DFT results

V2HgO6 in P-1
functional: r²SCAN+rVV10
formation energy from the elements: -2.07 eV atom⁻¹

Zr4Hf2SiBr12 in P-1
functional: r²SCAN+rVV10
formation energy from the elements: -1.40 eV atom⁻¹

Bi3Pd in R-3m, nonmagnetic calculation
functional: r2SCAN
formation energy from the elements: -0.11 eV atom⁻¹

BaSrGeO4 in P212121
functional: PBEsol
formation energy from the elements: -2.58 eV atom⁻¹

GaHfMgScB5 in P-3m1
functional: r2SCAN
formation energy from the elements: -0.70 eV atom⁻¹

ZnCaGe2N4 in I-4
functional: r2SCAN
formation energy from the elements: -0.48 eV atom⁻¹

La11Ba in P-3m1
functional: PBEsol
formation energy from the elements: 0.03 eV atom⁻¹

Pd3Ni3Ti2 in P6_3/mmc
functional: r2SCAN
formation energy from the elements: -0.49 eV atom⁻¹

Zr2GaSbTe2 in P-4m2
functional: r2SCAN
formation energy from the elements: -0.88 eV atom⁻¹

Mn4Nb2Si5 in Ibam
functional: SCAN
formation energy from the elements: -0.49 eV atom⁻¹

CdNi4Zr in F-43m
functional: BEEF-vdW
formation energy from the elements: -0.35 eV atom⁻¹

BP in P6_3mc
functional: HSE06
formation energy from the elements: -0.49 eV atom⁻¹
experiment: BP (cubic, F-43m): formation enthalpy = -115.5 kJ/mol (298 K)